Calculated properties

Mg2Sc6H11 (P3m1), spin-restricted
functional: r2SCAN
heat of formation: -0.63 eV/atom

AlHg3Cl4 (P-1)
functional: r2SCAN+D4
heat of formation: -1.11 eV/atom

Al2Tl2Li3F11 (P1)
functional: r2SCAN
heat of formation: -3.17 eV/atom

Mg2Ni6B (Fm-3m)
functional: r2SCAN
heat of formation: -0.23 eV/atom